First-principles data

Q: What does ωB97M-V//ωB97X-D3(BJ) give for the removal of one bromine atom from an isolated TaCl3Br molecule to leave TaCl3 (remark: not checked against measurements; a ground state's spin is unsure; spin-contaminated)?
A: The BDE at 0 K is 3.52 eV.

Q: What does LDA on r2SCAN+rVV10 geometries give for aluminum substituting for zinc at the 180-degree domain wall on (21-30) in wurtzite ZnO (an IDB* with a kink every 2½ cells, whose step moves those kinks, charge +1, one defect per 89 Å² of wall) (remark: not checked against measurements; uncorrected for its images' field, which can attract the wall)?
A: The binding energy of the defect to the domain wall, positive for attraction is 0.113 eV and the defect energy offset between the two domains, magnitude is 0.001 eV.